SnBiSe$_{2}$Br in C2/m
functional: r2SCAN meta-GGA
electronic permittivity: 13.82

NaLiBi2Te4 in R-3m
functional: r2SCAN meta-GGA
electronic permittivity: 12.83
lowest optical vibration at Γ: 25 cm⁻¹
highest vibration at Γ, with the longitudinal shift: 248 cm⁻¹
mean frequency of the polar vibrations: 54 cm⁻¹

monoclinic wolframite NbScO$_{4}$
functional: r2SCAN meta-GGA
electronic permittivity: 4.98
lowest optical vibration at Γ: 140 cm⁻¹
highest vibration at Γ, with the longitudinal shift: 850 cm⁻¹
mean frequency of the polar vibrations: 256 cm⁻¹

RhSbAs in P2$_{1}$/c
functional: r2SCAN meta-GGA
electronic permittivity: 25.94
lowest optical vibration at Γ: 86 cm⁻¹
highest vibration at Γ, with the longitudinal shift: 282 cm⁻¹